DFT results

| compound | symmetry | case | theory | c-axis resistivity scaling figure of merit (ρ_0λ) [10⁻¹⁶ Ω m²] |
|---|---|---|---|---|
| CaLa | P4/mmm | 3 + 3 superlattice | PBEsol | 17.22 |
| IrPt | P-3m1 | 3 + 3 superlattice | PBEsol | 7.417 |
| TcNi | P4/mmm | 1 + 1 superlattice | r2SCAN | 4.960 |